Calculated properties

| Formula | System | Theory | Remark | Molecular adsorption energy (negative if bound) [eV] |
|---|---|---|---|---|
| bare ruthenium(0001) | H2 adsorbed on a full inhibitor layer of ethanethiol (bound by EtSH → C2H5S* + ½ H2; 6.3 per nm²), slab cell with a surface area of 1.57 nm² | RPBE//r²SCAN+rVV10 | r2SCAN+rVV10 missed its lab check on layers' densities and losses | 0.03 |
| methylated a-SiO<sub>2</sub> slab modeling SiOCH, bearing 2.8 Si-CH<sub>3</sub> groups and 1.4 OH groups per nm² | bis(ethylbenzene)molybdenum adsorbed, slab cell with a surface area of 1.45 nm² | rev-vdW-DF2//r²SCAN+rVV10 | not checked against measurements; one patch of a glass that a learned potential made; the slab may have a lower form | -0.80 |
| bare tungsten(110) | MoCl5 adsorbed on a full inhibitor layer of hexafluoroacetylacetone (enol) (bound by Hhfac → C5HO2F6* + ½ H2; 2.0 per nm²), less one molecule per cell,, slab cell with a surface area of 1.48 nm² | optB88-vdW//r²SCAN+rVV10 | not checked against measurements | -5.07 |
| bare copper(111) | MoO2Cl2 adsorbed on a full inhibitor layer of butanethiol (bound by BuSH → C4H9S* + ½ H2; 6.1 per nm²), less one molecule per cell,, slab cell with a surface area of 1.48 nm² | r²SCAN+rVV10 | not checked against measurements; the inhibitors move aside, over an unknown barrier | -1.29 |
| non-crystalline Si<sub>3</sub>N<sub>4</sub> with 4.3 surface NH<sub>2</sub> and 4.3 surface NH per square nanometer | tricarbonyl(cycloheptatriene)molybdenum adsorbed on a full inhibitor layer of butanal (bound by butanal → C4H8O*; 0.9 per nm²), slab cell with a surface area of 1.16 nm² | rev-vdW-DF2//r²SCAN+rVV10 | not checked against measurements; one patch of a glass that a learned potential made; the slab has a lower form | -0.82 |
| amorphous HfO<sub>2</sub> surface with an OH density of 6.7 nm⁻² | H2 adsorbed on a full inhibitor layer of butanethiol (bound by BuSH + OH* → C4H9S* + H2O; 3.3 per nm²), slab cell with a surface area of 1.19 nm² | r²SCAN+rVV10 | this method missed its lab check on layers' densities and losses; one patch of a glass that a learned potential made | -0.02 |
| amorphous TiO<sub>2</sub> surface with an OH density of 4.1 nm⁻² | bis(ethylcyclopentadienyl)ruthenium adsorbed on a full inhibitor layer of (dimethylamino)trimethylsilane (bound by SiMe3(NMe2) + H* → SiC3H9* + C2H7N; 3.4 per nm²), less one molecule per cell,, slab cell with a surface area of 1.46 nm² | HSE06-D3(BJ)//r²SCAN+rVV10 | not checked against measurements; one patch of a glass that a learned potential made | -1.04 |
| bare Mo(110) | MoO2Cl2 adsorbed on a full inhibitor layer of trimethoxy(phenyl)silane (bound by SiPh(OMe)3 → SiC9H13O3* + ½ H2; 1.3 per nm²), 1.54 nm² cell | rev-vdW-DF2//r²SCAN+rVV10 | not checked against measurements | -4.27 |
| clean (100) surface of TiN | dichlorodimethylsilane adsorbed, slab cell with a surface area of 1.16 nm² | rev-vdW-DF2//r²SCAN+rVV10 | not checked against measurements | -1.30 |